Computed values

According to HSE06 hybrid DFT, SrCaTi₂O₆ (P4/mmm) (on the lattice of SrCaHf2O6) has a calculated min. direct gap of 3.111 eV. Experimentally, TiO2 (anatase, I41/amd) has an electron mass of 1 m_e (smallest effective mass, slightly oxygen-deficient). At the DFT (PBEsol) level, titanium(IV) oxide (Pnma) shows a me* of 2.17 m₀. At the PBE+D3(BJ) level, GaAlSb2 (P3m1) (at 20 GPa) shows a calculated energy gap of 0.42 eV. At the DFT (PBE) level, SiGe₃O₈ (C2) (-2.4% biaxial strain in the (010) plane, other dimensions held) shows a me* of 0.51 m₀.